First-principles data

RPBE//rev-vdW-DF2 run on reaction Ru(CH2CHCHCH)(PhEt)* → Ru(PhEt)* + CH2CHCHCH* on Ru(10-15), PhEt: ethylbenzene (remark: this method puts whole depositions too far uphill) finished: reaction energy at infinite separation of the adsorbed species = -0.03 eV
r2SCAN run on cubic Mo in No. 229, suspended (111)-oriented film, 1.82 nm in thickness,, 20 ML, T = 300 K, I ∥ [10-1] (remark: not checked against measurements) finished: G_ball/W = 9.17 G₀/nm, G_ballistic/A = 0.390 ×10¹⁵ S/m², specific ballistic conductance (G/A) divided by its bulk value = 0.339, σ/σ_bulk (same constant τ) = 0.139
PBEsol run on MnP-type NiSi in Pnma, Ge on Si's site next to a vacancy of Si, in the lowest form on its migration path (remark: a rival form or path lies close; not checked against measurements) finished: lowest eigenvalue of the elastic dipole tensor (positive for lattice expansion) = -6.2 eV, P_2, elastic dipole tensor eigenvalue with P_1 ≤ P_2 ≤ P_3 (positive for expansion) = -4.4 eV, P_1 (elastic dipole principal values ordered P_1 ≥ P_2 ≥ P_3, positive for dilatation of the crystal) = 1.0 eV
PBEsol run on Sc-doped SrHfO3 perovskite with 1 Sc on Hf sites and 1 interstitial hydrogen per 8 f.u., zero-stress geometry in P1, lowest-energy atomic arrangement found, axes chosen so that a_pc ≤ b_pc ≤ c_pc (remark: the same calculation in PBEsol on the r2SCAN+rVV10 structure missed its lab check) finished: aa component of the electronic dielectric tensor = 4.43, ε_∞ along b = 4.42, ε_∞ along c = 4.35
HSE06-D3//r2SCAN+rVV10 run on iPrOH adsorbed on fluorinated rutile TiO2(110), with 5.2 terminal F and 5.2 bridging F per nm², coverage 0.87 per nm², intact (remark: not checked against measurements; depends on the slab's thickness; the surface is metastable, as it has a lower form) finished: adsorption energy, defined as E(adsorbate/surface) − E(surface) − E(free adsorbate) = -0.63 eV
HSE06 run on Al on W's site in a stack of amorphous Al2O3 between W(110) electrodes with 6.2 more O per nm², in the electrode's outer plane at interface 1, at a site bonded to 2 O + 6 W, 8.8×10¹³ per cm² (remark: one site in one model; unstable Bader basins) finished: Q_Bader(Al) = 1.69 e
r2SCAN ΔSCF on r2SCAN+rVV10 geometries run on bare AlN(10-10), surface Al atom (bonded to 3 N, and to Cl of the adsorbate; level with the adsorbate-free surface's top heavy atom; Al-N 1.79 to 1.90 Å, Al-adsorbate Cl 2.32 Å; one of 2 alike) beside intact adsorbed TiCl4, coverage 1.08 per nm² (remark: its lab check passed, but had no case like this; partly dissociated, with a bond stretched by over 18%) finished: ΔE_B(Al 2p3/2) relative to the substrate line = 0.47 eV, Al 2p3/2 initial-state shift vs. the substrate line = 0.36 eV, relaxation contribution to the Al 2p3/2 chemical shift with respect to the substrate peak = 0.11 eV
RPBE//rev-vdW-DF2 run on surface reaction Co(cyclo[CCHCHCHCH])(ads) → Co(ads) + cyclo[CCHCHCHCH](ads) on CoSi2(111) (Si termination) (remark: this method puts whole depositions too far uphill) finished: reaction energy at infinite separation of the adsorbed species = 0.50 eV
HSE06 ΔSCF on r2SCAN+rVV10 geometries run on dried amorphous SiO2, with strained, exposed Si and 1.4 free OH per nm², Hf atom (bonded to O and 11 C, and to O of the surface) of intact adsorbed Hf(MeCp)2Me(OMe), coverage 0.69 per nm² (remark: its lab check passed, but had no case like this; one small patch, and a learned potential made the glass; the surface is metastable, as it has a lower form; its calibration, in a metal, may not carry over; less sure for a transition metal in a compound) finished: Hf 4f7/2 binding energy (referenced to the vacuum level of the adsorbate-free surface, calibrated to one measured line) = 21.19 eV
PBE0-D3(BJ)//ωB97X-D3(BJ) run on dissociative ionization of gaseous SiOFBr into SiOF + Br⁺ + 2 e⁻ by electron impact (remark: not checked against measurements) finished: thermochemical threshold at 0 K = 15.38 eV
B3LYP-D4/C-PCM with no outer waters run on [Pd(NH2OH)2(H2O)2]²⁺ complex in water, square planar, singlet, ligand bound by 2 amine N, protonated at O on N ×2; ligand, in any protonation state: hydroxylamine finished: length of the O–H bond to the most positive H atom = 0.974 Å, ZPE = 364.5 kJ mol⁻¹, palladium coordination number (CN) = 4
ωB97M-V//ωB97X-D3(BJ) run on gas-phase dissociative ionization e⁻ + Ge(CH2Ph)Cl3 → Ge(CH2Ph)Cl2⁺ + Cl + 2 e⁻ (remark: not checked against measurements) finished: thermochemical threshold at 0 K = 11.29 eV
optB88-vdW//r2SCAN+rVV10 run on clean (110) surface of tungsten, reaction MoCp2H2 → MoH(C5H5)2* + H* (MoCp2H2 = bis(cyclopentadienyl)dihydridomolybdenum) at a full inhibitor layer of aniline (bound by aniline → C6H6N* + ½ H2; 2.0 per nm²), surface cell area 1.48 nm² (remark: not checked against measurements; a spectator ligand has slipped on or left its metal; from a constrained structure, not a true saddle) finished: saddle-point energy relative to the isolated reactants = 0.15 eV, activation energy from the adsorbed state = 1.36 eV, change in transition-state energy on inhibition, inhibited minus uninhibited, most favourable site on each surface = 4.41 eV
RPBE on rescaled r2SCAN geometries run on RhSi in P213, free-standing 0.59 nm diameter [110] nanowire, 14 atoms per repeat, as Rh7Si7, 300 K, current along the wire (remark: not checked against measurements) finished: ballistic quantum conductance at ΔE_F = -0.2 eV = 0.587 G₀, ballistic quantum conductance at ΔE_F = -0.1 eV = 1.00 G₀, ballistic quantum conductance at ΔE_F = +0.1 eV = 1.22 G₀, ballistic quantum conductance at ΔE_F = +0.2 eV = 1.44 G₀
r2SCAN run on vacancy-compensated layered hexagonal Al0.75Sc0.25N (buckling fixed at zero, 6.25 cation% Be, 2.08% of N sites vacant), fully relaxed, single Al33Sc12Be3N47 SQS (remark: not checked against measurements) finished: a-axis lattice constant = 3.394 Å, c = 4.240 Å
r2SCAN+rVV10 run on Ti adatom on freestanding h-BN monolayer with a B vacancy, biaxially stretched by 6%, at the top of the penetration barrier finished: absolute out-of-plane displacement from the sheet mid-plane = 0.00 Å, atoms-in-molecules (AIM) charge on Ti = 1.70 e, local magnetic moment on the Ti atom from Hirshfeld partitioning = 0.94 Bohr magnetons, spin moment of the whole cell (N↑ − N↓) = 1 Bohr magnetons, nearest-neighbour Ti–N distance = 1.87 Å, deformation energy of the sheet = 0.49 eV
ωB97X-D3(BJ) run on gaseous ZrCl(NMe2)2⁺, singlet, cation of: chlorobis(dimethylamido)zirconium finished: interatomic distance d(Zr-Cl) = 2.335 Å, distance between the central Zr atom and a coordinating N atom = 1.959 Å, angle subtended at Zr by Cl and N = 118 °, N–Zr–N valence angle = 118 °
HSE06 run on β-Si3N4 in P63/m, Cd on Si's site, net spin 1 μB at charge -1 and 0 μB at charge -2 (remark: from an extrapolated curve; such barriers missed their lab check, and real ones can be far lower) finished: hole capture barrier E_b (classical, CCD, initial charge state q = -2) = 0.24 eV
ωB97M-V//ωB97X-D3(BJ) run on gas-phase reaction SiF3(OH)⁻ → SiF3 + OH⁻ (remark: not checked against measurements; the ion is at best metastable) finished: dissociation energy at 0 K = 3.60 eV
r2SCAN + harmonic transition-state theory run on near-interface N dangling bond with two Si back bonds for Si3N4 on polar-oriented GaN, 3.3 Å into the amorphous Si3N4 from interface 2, the N face, (000-1), of GaN against Si3N4, total charge 0, reaction: N-H → bare N + H on a nearby anion (remark: one path at one site in one model; only H's modes are counted; no tunnelling; not checked against measurements) finished: H/D KIE for the reverse step at 125 °C = 3.3, H/D KIE for the reverse step at 400 °C = 2.1
r2SCAN run on amorphous oxide of In and Zn in the atomic ratio 2:1, In atom (bonded to 6 O; 3.74 Å from the defect) at interstitial H (charge -1; as H on metal; nearest metals In at 1.9 Å, In at 2.1 Å, In at 3.6 Å, In at 3.7 Å and In at 3.8 Å) (remark: such values missed their lab check, which had only other elements; a learned potential made the glass; usually not the lowest form at this charge; the sign means little, as η is near 1) finished: ¹¹⁵In quadrupole coupling C_Q (eQV_zz/h) = 217 MHz, asymmetry parameter η of the electric field gradient tensor = 0.90
PBE0-D3(BJ) on r2SCAN+rVV10 geometries run on amorphous SiO2 containing one OH for every six silicon atoms (simulated as Si36O75H6), reaction Si-O + H2 → Si-H + H-O of one molecule with one Si-O bond, averaged over 3 representative bonds (remark: the same calculation in r2SCAN+rVV10 missed its lab check on reaction energies; the glass is a bond-switching model) finished: reaction energy relative to the gas-phase molecule and the pristine glass (negative = exothermic) = 1.28 eV
optB88-vdW//rev-vdW-DF2 run on adsorbed layer of hydrogen atoms on the mixed Mo–N termination of beta-Mo2N(001), supercell area of 1.08 nm² (remark: not checked against measurements; at best metastable in rev-vdW-DF2) finished: average formation energy per adsorbed species at 16.7 per square nanometre, relative to H2 in the gas phase = -0.16 eV, average formation energy per adsorbed species at 20.4 per square nanometre, relative to H2 in the gas phase = -0.09 eV, average formation energy per adsorbed species at 22.2 per square nanometre, relative to H2 in the gas phase = -0.05 eV, average formation energy per adsorbed species at 23.1 per square nanometre, relative to H2 in the gas phase = -0.01 eV
HSE06 + Boltzmann transport with a constant relaxation time run on orthorhombic Lu3Ru in No. 62, at the r2SCAN equilibrium geometry, lattice constants ordered c < a < b (remark: the same calculation in r2SCAN missed its lab check on Hall coefficients for a constant mean free path) finished: ordinary R_H at 295 K (H ∥ a, low-field limit, negative if electron-like) = -4.26 ×10⁻¹⁰ m³/C, ordinary low-field Hall coefficient R_H for B ∥ b at 295 K (negative for electrons) = -20.2 ×10⁻¹⁰ m³/C, ordinary Hall resistivity per unit field ρ_H/B at 295 K for weak B along c (negative for electron-like conduction) = -4.86 ×10⁻¹⁰ m³/C, ordinary Hall coefficient R_0 in the weak-field limit at 295 K, averaged over directions (negative for electron-like carriers) = -9.77 ×10⁻¹⁰ m³/C
BEEF-vdW on rev-vdW-DF2 geometries run on pristine (111) facet of Cu, ordered monolayer of the amine C8H19N (R-NH2 → RNH2*, R = octyl), grafting density 4.55 molecules/nm², 1 per simulation cell (remark: not checked against measurements) finished: energy of reaction per attached molecule starting from the unfunctionalised substrate and the gas (negative if downhill) = -0.80 eV, bare-substrate work function = 4.98 eV
r2SCAN+rVV10 on r2SCAN geometries run on Cl-terminated Si(100)-(2×1) (initially one Cl per dimer atom) with 5.1 Cl atoms per nm² replaced by F, recoil ejection of SiF from the surface, 1.18 nm² cell, 0 K, initial velocity along the outward normal given to the whole SiF unit, which is anchored by 3 Si-Si bonds and whose Si sits 1.93 Å below the top atom (remark: the same calculation in r2SCAN missed its lab check on differences between elements' cohesive energies) finished: rigid separation energy of neutral SiF from the surface (no atoms relaxed) = 6.49 eV
r2SCAN ΔSCF on r2SCAN+rVV10 geometries run on clean TiN(100) surface, surface Ti atom (bonded to 5 N, and to Br of the adsorbate; 0.1 Å below the adsorbate-free surface's top heavy atom; one of 4 alike) beside intact adsorbed HfBr4, coverage 0.86 × 10¹⁴ cm⁻² (remark: its lab check passed, but had no case like this; its calibration, in a metal, may not carry over) finished: titanium 2p3/2 electron binding energy below the Fermi level after calibration against a single experimental peak = 454.76 eV
r2SCAN+rVV10 run on amorphous Ta2O5 with 4.7 × 10¹⁴ OH groups/cm², reaction O-H* + HfCp(NMe2)3 → O-Hf(C5H5)(NMe2)2* + HNMe2 (first ligand exchange), cell area 1.27 nm² (remark: one patch of a glass that a learned potential made) finished: zero-point energy correction to the adsorption energy before reaction = 0.03 eV, ΔZPE (separated reactants → separated products) = 0.05 eV
r2SCAN run on amorphous mixed oxide of indium, gallium and zinc in the atomic proportions 3:1:2, In atom (bonded to 6 O at 2.10 to 2.38 Å), pristine structure from quench run 4 (remark: such values missed their lab check, which had only other elements; a learned potential made the glass) finished: ¹¹⁵In quadrupole coupling C_Q (eQV_zz/h) = -246 MHz, asymmetry parameter η of the electric field gradient tensor = 0.66
DD-RSH-CAM run on tetragonal HfO2 in No. 137, point defect Ti_i (remark: a lower state may be missing; this method missed its lab check on levels) finished: ZPL for capture of a valence-band hole (initial charge state +3) = 3.93 eV, E_rel (h⁺ capture at q = +3) = 1.43 eV, mean phonon energy of the q → q + 1 hole-capture transition with q = +3 = 66 meV, classical barrier for nonradiative hole capture in charge state +3 = 1.10 eV, peak emission energy E_em for hole capture at charge +3 (if radiative) = 2.51 eV, full width at half maximum of the emission band at room temperature for hole capture at charge +3 = 0.78 eV
r2SCAN-D4//ωB97X-D3(BJ) run on gas-phase negative ion formation via e⁻ + InF2(OH) → InF(OH) + F⁻ (remark: not checked against measurements) finished: thermochemical threshold at 0 K = 1.08 eV
HSE06 run on zinc-blende SiGe in F-43m, Mn on Si's site, an ordered alloy, net spin 3 μB at charge 0 and 4 μB at charge -1 (remark: may be a broken-symmetry spin state) finished: ε(−1/0) − E_v = 0.38 eV, E_c − ε(−1/0) = 0.71 eV